DFT-r2SCAN gives CoNi₆Sb (space group P4/mmm, no. 123) (+1% biaxial strain in the (110) plane) a density of states N(E) averaged over approximately E_F ± 0.2 eV of 0.922 states/eV per atom, a spin polarisation near the Fermi level of -64.23 %, a largest atomic spin magnetic moment of 2.093 μ_B, an E_strained − E_unstrained of 2.274 meV per atom and a mean biaxial stress (tension positive) of 3.310 GPa.